We ran LAK on r2SCAN geometries on an O atom (bonded to 3 In and 1 Zn; 3.30 Å from the defect) at an O vacancy holding two H (charge +2; as one H on metal and a hydroxyl; the missing O was bonded to 4 In; nearest metals In at 2.1 Å, In at 2.2 Å, In at 2.7 Å, In at 3.1 Å and In at 3.5 Å) in amorphous oxide of In and Zn in the atomic ratio 2:1 (remark: such values missed their lab check; a learned potential made the glass) and found that its quadrupole coupling C_Q of ¹⁷O is -1.40 MHz.

We ran r2SCAN with semicore states on an O atom (bonded to 4 In at 2.18 to 2.27 Å) in amorphous InGaZnO₄ quenched at 270 K/ps (pristine structure from quench run 8) (remark: such values missed their lab check; a learned potential made the glass) and found that its quadrupole coupling C_Q of ¹⁷O is -1.99 MHz.

When Ni at an interstitial site (Niᵢ) in monoclinic hafnium oxide (charge +1, spin 1/2, about Ci symmetry, nucleus: O with 1 Ni at 1.98 Å and 3 Hf at 2.09 to 2.17 Å, 1.98 Å from the atom with the most spin, mean of 2 alike) is calculated with DD-PBE0 on HSE06 geometries, the isotropic ¹⁷O hyperfine coupling a is -25.9 MHz, the axial ¹⁷O hyperfine coupling b (A∥ = a + 2b) is -6.96 MHz, the quadrupole coupling eQVzz/h of ¹⁷O is -1.90 MHz and the net spin on the atom (in its Voronoi cell) is 0.033 electrons.

When the vacancy-vacancy pair (V_{Si}–V_{C}) in 4H-silicon carbide in P6₃mc (C(k) and Si(k) sites, spin moment 1 μB in the -1 charge state and 0 μB in the -2 charge state, with the -2 state in a metastable geometry) is calculated with HISS (remark: such barriers missed their lab check, and real ones can be far lower), the classical capture barrier from the configuration-coordinate curves (electron capture at charge -1) is 0.15 eV and the Marcus capture barrier (electron capture at charge -1) is 0.15 eV.

When a Ge atom (bonded to 3 H, and to 2 Ni of the surface) of intact adsorbed GeH4 on clean NiSi(010) slab (Miller indices referred to the Pnma cell with b shortest) (adsorbate coverage of 0.89 per nm²) is calculated with RPBE ΔSCF on r2SCAN+rVV10 geometries (remark: its lab check passed, but had no case like this; the thin slab distorts; the surface is metastable, as it has a lower form; partly dissociated, with a bond stretched by over 18%; a 3p hole stands in for the 3d one; at best metastable, as a reacted form is lower), the core-level Ge 3d5/2 binding energy (from the Fermi level, calibrated to one measured line) is 29.94 eV.

We ran HSE06 on wurtzite Al0.67Sc0.33N with B on 8.33% of the cation sites (stress-free, one quasi-random Al28Sc16B4N48 cell) (remark: the same calculation in r2SCAN+rVV10 missed its lab check) and found that its electromechanical coupling kt² is 14.6 %.

We ran r2SCAN+rVV10 on Au substitutional at the S site of freestanding single-layer 2H-WS₂ (remark: a lower bound, as the guest's own compounds aren't counted; not checked against measurements) and found that its formation energy when neutral (W-rich, with Au from fcc Au) is 2.67 eV and its formation energy when neutral (S-rich, with Au from fcc Au) is 3.95 eV.

We ran ωB97X-D3(BJ) on an intermediate of the gas-phase oxidative addition Ru(C6H6) + H2 → RuH2(C6H6) (triplet, with both the old and the new bonds) and found that its H-H distance (bond that the reaction breaks) is 0.88 Å, its H-H Mayer bond order (bond that the reaction breaks) is 0.61, its Ru-H distance (shorter bond that the reaction forms) is 1.75 Å, its Ru-H Mayer bond order (shorter bond that the reaction forms) is 0.37, its Ru-H distance (longer bond that the reaction forms) is 1.76 Å and its Ru-H Mayer bond order (longer bond that the reaction forms) is 0.40.